Task: estimate the HSE06 result for Co substituting for B in c-boron nitride (charge +1, spin 1/2, about Cs symmetry, nucleus: B with 4 N at 1.55 to 1.56 Å, 2.64 Å from the atom with the most spin, mean of 2 alike).
Answer: nuclear quadrupole coupling constant of ¹¹B 0.42 MHz, nuclear quadrupole coupling asymmetry η 0.44, Voronoi spin population of the atom 0.006 electrons, spin-up minus spin-down s occupation in the atom's PAW sphere 0.001 electrons and net p-electron spin within the atom's projector augmented-wave sphere 0.004 electrons